DFT results

Q: What does DD-r2SCANH give for Ga2AlBAs4 (I-42m, #121)?
A: The theoretical E_gap is 1.8 eV.

Q: What does r2SCAN meta-GGA give for MgHg3TeSe3 (Cm, #8)?
A: The ⟨d⟩ from the Mg site to its 4 NNs is 2.635 Å.

Task: estimate the r2SCAN meta-GGA result for MoPd4 (R-3m, #166) ((0001)-plane biaxial strain: +0.75%).
Answer: wavenumber of the lowest-lying optical phonon at the Brillouin zone centre (negative if imaginary) 54.95 cm⁻¹

Q: What does DFT (PBEsol) give for HfZn5 (Cmmm, #65) (remark: without LO-TO splitting)?
A: The highest phonon wavenumber at q = 0 (without LO–TO splitting) is 200 cm⁻¹.

Task: estimate the r2SCAN meta-GGA result for SiSe2 (Pa-3).
Answer: DOS within ~0.4 eV of EF 0.359 states/eV per atom

Task: estimate the r2SCAN meta-GGA result for Ga2AlN3 (P3m1, #156) (at p = 10 GPa).
Answer: lattice constant a 3.106 Å, unit-cell parameter c 7.612 Å, D_calc 5.442 g/cm^3, mean nearest-neighbor separation 1.888 Å, shortest bond length from N to its first coordination sphere 1.856 Å and longest N–X distance (X = first-shell neighbor) 1.934 Å

Task: estimate the r2SCAN meta-GGA result for tetragonal rutile SnO2 (uniaxially strained by +3.6% along [001]).
Answer: average strain perpendicular to the loading direction -1.226 %

Q: What does MACE-MPA-0 (machine-learned potential) give for PtNiSi (P42/mmc, #131)?
A: The wavenumber of the lowest-lying optical phonon at the Brillouin zone centre (negative if imaginary) is 103.1 cm⁻¹.